Formula  Functional  Nearest surface Ru distance from adsorbate C [Å]  Nearest surface Ru distance from adsorbate O [Å]  Maximum C-H bond length within the adsorbate [Å]  Adsorbate C–C bond length [Å]  Carbon–oxygen bond length in the adsorbate [Å]
CH2C(CH2)O* on Ru(10-15)  rev-vdW-DF2  2.14  1.99  1.10  1.45  1.33